rock-salt GaTe (space group Fm-3m, #225) | r2SCAN+rVV10 | calculated density 6.63 g/cm³ | ΔE vs. competing phases 185 meV/atom | energy of cohesion 3.00 eV atom⁻¹ | DOS(EF) 0.36 per eV per atom; vs expt.: GaTe (monoclinic, C2/m): density 5.44 g/cm³
ZnB2O4 (space group I-4, #82) | DFT (r2SCAN) | calculated density 4.32 g/cm³ | ΔE vs. competing phases 38 meV/atom | energy of cohesion 5.92 eV atom⁻¹; vs expt.: ZnB2O4 (phase not stated): density 4.2 g/cm³ (single crystal)
W3In2O12 (space group Pm, #6) | DFT (r2SCAN) | ε∞ 2.55 | frequency of the softest optical mode at the Brillouin-zone center 39 cm^-1 | frequency of the highest optical mode at the Γ point (LO–TO splitting included) 1049 cm^-1
IrRhCa (space group Imma, #74) | DFT (r2SCAN) | bulk modulus B 159 GPa
CoTiB (space group Pnma, #62) | DFT (r2SCAN) | bulk modulus B 242 GPa
BiZn2Sb3 (space group P21/c, #14) | hybrid DFT (HSE06) | calculated band gap 0.76 eV
SiP2O7 (space group P63/m, #176) | GW (G0W0 from r2SCAN) | calculated band gap 10.07 eV
Ba2GeAs2P2 (space group I212121), temperature: 600, phases: crystal | DFT (r2SCAN) | volume of the crystal at 600 K from ab initio molecular dynamics 29.11 Å3/atom
DyCa4O5 (space group I4/m, #87) | r2SCAN, from the optical spectrum | ħω_p (Drude) 3.71 eV
Ca3Sb2 (space group Pnma, #62) | DFT (r2SCAN) | heat of formation -1.22 eV atom⁻¹; vs expt.: Ca3Sb2 (phase not stated): formation enthalpy -174 kcal/mol (298 K)
Ta3Ge (space group Cmcm, #63), (001) surface | DFT (r2SCAN) | specific surface energy 2.68 J m⁻²
MoWS4 (space group P-3m1, #164) | r2SCAN+rVV10 | modulus of rigidity 34 GPa | Young's modulus (Y) 85 GPa